Computed values

crystal & symmetry & functional & magnetization M [μ_B/atom] \\
\hline
Rh$_6$Co$_5$Ge & #164 & r2SCAN & 1.04 \\